{"formula": "Cs2F2H4K3Na", "sg": "C2", "xc": "r2SCAN", "hole eff. mass (directional harmonic avg.) [mₑ]": 2.216, "ω_max(Γ) of the simulation cell [cm⁻¹]": 893.9}
{"formula": "Cu4PdSb", "sg": "F-43m", "case": "[001]–[110] shear strain: +2.25%", "xc": "r2SCAN", "lowest zone-center optical phonon frequency (negative if imaginary) [cm⁻¹]": 37.18}
{"formula": "H2ILu", "sg": "R-3m", "xc": "LDA", "calculated smallest direct gap [eV]": 1.410}
{"formula": "CsLuTe2", "sg": "R-3m", "xc": "r2SCAN", "atomic volume [A^3/atom]": 38.4}
{"formula": "CdGeO4SnZn", "sg": "Pm", "xc": "r2SCAN", "lowest zone-center optical phonon frequency (negative if imaginary) [cm⁻¹]": 55.52, "average ε_∞": 7.577, "n_avg (long-wavelength limit, mean over directions)": 2.753}
{"formula": "Pt5Tl", "sg": "Cmmm", "xc": "r2SCAN", "lowest zone-center optical phonon frequency (negative if imaginary) [cm⁻¹]": 67.83}
{"formula": "Au7Cu", "sg": "Fm-3m", "xc": "MACE-MPA-0 (machine-learned potential)", "atomic volume [A^3/atom]": 17.5}
{"formula": "Br6PoRb2", "sg": "I4/m", "xc": "r2SCAN0+SOC", "atomic volume [A^3/atom]": 36.6}
{"formula": "Be2Ge2P3Sb", "sg": "C2", "xc": "HSE06", "effective mass of electrons [mₑ]": 0.33}
{"formula": "Cl4MgNa2", "sg": "Cmmm", "xc": "PET-OMat-S+D3(BJ) (machine-learned potential)", "atomic volume [A^3/atom]": 23.5}
{"formula": "SnSiO4", "sg": "Cmmm", "case": "+2% biaxial strain in the (010) plane", "xc": "DD-RSH-CAM", "calculated E_g [eV]": 4.91}
{"formula": "AlReSn", "sg": "I4mm", "xc": "LDA", "atomic volume [A^3/atom]": 16.0}